Calculated properties

BaMgPtAl (space group R3m) by DFT-r2SCAN => ρλ product along the least favorable axis 191 ×10⁻¹⁶ Ω m²
K3SrMg2Cl9 (space group P-3m1) by r2SCAN+rVV10 => effective mass of electrons 0.46 m₀
C10H16B2Cl6P2 (space group Cmc21) by r2SCAN+rVV10 shifted to the HSE06 gap => direct absorption onset at α = 1 μm⁻¹ 5.16 eV, theoretical absorption threshold measured from the band-gap energy 0.00 eV, direct absorption onset at α = 10 μm⁻¹ 5.33 eV, direct-transition absorption coefficient α(589 nm) 0.00 per μm, ideal solar cell efficiency for a 0.5 μm thick absorber with direct absorption only 0.0 %
C12H15ClN2O2S (space group P-1) by r2SCAN+rVV10 => Cl quadrupolar coupling magnitude 66.7 MHz, highest-frequency Cl NQR line 33.4 MHz
bobjonesite (VO(SO4)·3H2O) by r2SCAN+U+rVV10 => Curie temperature 0.31 K, magnetic ordering temperature in the mean-field approximation 0.84 K, Curie–Weiss temperature 0.84 K, spin-wave bandwidth 0.81 meV, Dsw 0.94 meV Å², magnetic exchange stiffness (Aex) 0.00 pJ/m
Heusler Co2NbAl by DFT-r2SCAN => unscreened free-carrier plasma energy ħω_p 3.04 eV, lowest plasmon energy 16.78 eV, solar absorptance αs (opaque) 49 %, daylight transmittance of a 10 nm film 13 %, average imaginary part of the interband relative permittivity (800–2500 nm) 15
La2MgRh3Sb4 (space group P-4m2) by DFT-r2SCAN => La 5d orbital occupancy per atom 2.2, band center ε_5d − EF of occupied La states -2.48 eV, La 4f orbital occupancy per atom 0.2, band center ε_4f − EF of occupied La states -1.59 eV, Rh 4d orbital occupancy per atom 8.5, band center ε_4d − EF of occupied Rh states -2.54 eV
ScZrAl2 (space group Pmmm) by DFT-r2SCAN => net spin moment 0.00 μ_B/atom
Sc3SnTe2 (space group C2/m) by r2SCAN+rVV10 => ρλ product along the least favorable axis 25.2 ×10⁻¹⁶ Ω m²
InAlSnF6 (space group Cm) by r2SCAN+rVV10 => bandgap pressure coefficient αP -173 meV/GPa, theoretical volume deformation potential of the band gap aV 3.78 eV, theoretical V(∂Eg^dir/∂V) 4.33 eV, bulk modulus under hydrostatic loading 21.9 GPa
YTh2B6C3 (space group P6/mmm) by DFT-r2SCAN => Y 4d orbital occupancy per atom 2.0, band center ε_4d − EF of occupied Y states -3.71 eV, Th 6d orbital occupancy per atom 2.2, band center ε_6d − EF of occupied Th states -4.16 eV, Th 5f orbital occupancy per atom 0.6, band center ε_5f − EF of occupied Th states -2.10 eV
LiPuHfS4 (space group Imma) by DFT-r2SCAN => average Li Bader charge 0.91 e, average Pu Bader charge 1.84 e, average Hf Bader charge 2.26 e, average S Bader charge -1.25 e
C14H11ClF3N (space group P-1) by DFT-HSE06 => theoretical direct gap Eg^dir 3.04 eV, theoretical E_gap with SO coupling 2.90 eV
ScIr3 (space group I4/mmm) by DFT-r2SCAN => Fermi-level density of states g(EF) in the presence of SOC 0.65 per eV per atom, SOC-corrected cohesive energy 6.42 eV per atom
RbCuPuCl5 (space group C2/c) by r2SCAN+rVV10 shifted to the HSE06 gap => direct absorption onset at α = 1 μm⁻¹ 2.91 eV, theoretical absorption threshold measured from the band-gap energy 0.06 eV, direct absorption onset at α = 10 μm⁻¹ 3.02 eV, direct-transition absorption coefficient α(589 nm) 0.00 per μm, ideal solar cell efficiency for a 0.5 μm thick absorber with direct absorption only 5.6 %
Ta5Mo (space group P2/m) by DFT-r2SCAN => ε2 at 3 eV excluding the intraband (Drude) term 17, ε2 at 5 eV excluding the intraband (Drude) term 16